Simulation summary

Calculations on the reaction Mo(CH2CHCH2)Cp(CO)2* + H* → MoCp(CO)2* + CH3CHCH2* on Mo(321) with rev-vdW-DF2 (remark: the saddle is only one stage's, and another may be higher; the barrier may be far too high, as the path may not begin at the reactant's lowest pose; DFT didn't follow the whole path) yield a Mo-C distance in the transition state (breaking bond) of 3.69 Å, a C-H distance in the transition state (forming bond) of 1.16 Å and a magnitude of the transition state's imaginary frequency (rigid slab) of 68 cm-1.